Formula; Space group; System; Theory; Result
GaK3S3; No. 14; -; r2SCAN meta-GGA; net magnetization 0.00 μ_B/atom
HfAg2TeO6; No. 146; -; DD-RSH-CAM with spin-orbit coupling; calculated bandgap energy 3.69 eV
GaHg2AgTe4; No. 121; -; HSE06 hybrid DFT; net magnetization 0.00 μ_B/atom
Ti13O22; No. 64; -; r2SCAN meta-GGA; calculated bandgap energy 0.00 eV
SnMn15Ca8Sb16; No. 8; -; r2SCAN+rVV10; bulk modulus B0 47 GPa
Ti2In2O7; No. 227; -; r2SCAN+rVV10; "ρ_calc 5.95 g/cm³; signed distance to the hull of all other phases (positive above) 105 meV atom⁻¹; energy of cohesion 5.80 eV/atom"
Cr; No. 223; Al as a dilute alloying solute; r2SCAN meta-GGA; misfit volume of substitutional aluminum on the chromium sublattice 1.9 Å^3
Ni2Te3O8; No. 15; -; r2SCAN+U; "ρ_calc 5.64 g/cm³; signed distance to the hull of all other phases (positive above) -19 meV atom⁻¹"